DFT results

At the r²SCAN level, an indium-on-germanium substitution (InGe) in zirconium germanate (ZrGeO4) [#15] (1 in every 4 substituted) shows a lattice parameter a of 7.034 angstrom, a b-axis lattice constant of 10.59 angstrom, a cell parameter along the c axis of 4.978 angstrom, a doped-site bond distance d_avg, averaged over the 4 nearest neighbours of 2.035 angstrom and a change in average atomic volume of 3.950 %.
At the HSE level, a cobalt-on-magnesium substitution (CoMg) (6-fold site) in magnesium orthosilicate (Mg2SiO4) [#36] (12.5% Co doping) shows a lattice parameter a of 2.758 angstrom, a b-axis lattice constant of 9.405 angstrom, a cell parameter along the c axis of 9.363 angstrom, a doped-site bond distance d_avg, averaged over the 6 nearest neighbours of 2.080 angstrom and a change in average atomic volume of 0.368 %.
According to r²SCAN, a manganese-on-tungsten substitution (MnW) in h-tungsten trioxide [#191] (1 in every 6 substituted) has a lattice parameter a of 7.343 angstrom, a cell parameter along the c axis of 3.782 angstrom, a doped-site bond distance d_avg, averaged over the 6 nearest neighbours of 1.869 angstrom and a change in average atomic volume of -1.773 %.
According to r²SCAN, a lithium-on-nickel substitution (LiNi) in wolframite nickel tungstate (1 in every 4 substituted) (remark: not the ground state) has a lattice parameter a of 4.566 angstrom, a b-axis lattice constant of 5.649 angstrom, a cell parameter along the c axis of 4.880 angstrom, a doped-site bond distance d_avg, averaged over the 6 nearest neighbours of 2.103 angstrom and a change in average atomic volume of -1.040 %.
According to r²SCAN, a tantalum-on-scandium substitution (TaSc) in ScAgGa [#194] (1 in every 12 substituted) has a lattice parameter a of 4.462 angstrom, a cell parameter along the c axis of 6.342 angstrom, a doped-site bond distance d_avg, averaged over the 14 nearest neighbours of 2.990 angstrom and a change in average atomic volume of -1.082 %.
According to GGA-PBEsol, a gold-on-aluminum substitution (AuAl) in Pd2Al [#62] (1 in every 8 substituted) has a lattice parameter a of 5.392 angstrom, a b-axis lattice constant of 4.072 angstrom, a cell parameter along the c axis of 7.833 angstrom, a doped-site bond distance d_avg, averaged over the 10 nearest neighbours of 2.732 angstrom and a change in average atomic volume of 1.401 %.
At the r²SCAN level, N substituting for O in cubic ReO3 [Pm-3m] (2.08% N) shows a lattice parameter a of 3.748 angstrom, a doped-site bond distance d_avg, averaged over the 2 nearest neighbours of 1.805 angstrom and a change in average atomic volume of 0.161 %.
At the r²SCAN level, Zr2Ru3In [#123] shows a lattice parameter a of 3.258 angstrom and a cell parameter along the c axis of 9.624 angstrom.
According to r²SCAN, SrCa5Mg4 [#123] has a lattice parameter a of 3.987 angstrom and a cell parameter along the c axis of 21.97 angstrom.
At the r²SCAN level, an iron-on-vanadium substitution (Fe_{V}) (next to 8 V) in V8Rh [#139] (1 in every 24 substituted) shows a lattice parameter a of 8.884 angstrom, a cell parameter along the c axis of 2.978 angstrom, a doped-site bond distance d_avg, averaged over the 8 nearest neighbours of 2.534 angstrom and a change in average atomic volume of -1.132 %.
According to HSE, AlSnO3 [P-31m] has a lattice parameter a of 4.963 angstrom, a cell parameter along the c axis of 6.440 angstrom, a D_calc of 4.681 g cm⁻³, an avg. NN distance rNN of 1.911 angstrom and a minimum interatomic distance of 1.897 angstrom.
At the r²SCAN level, Se substituting for Te (next to 3 Ag and 3 Sb) in Ag4GeSb3Te8 [R-3m] (6.25% Se) shows a lattice parameter a of 8.545 angstrom, a cell parameter along the c axis of 20.72 angstrom, a doped-site bond distance d_avg, averaged over the 6 nearest neighbours of 2.930 angstrom and a change in average atomic volume of -0.995 %.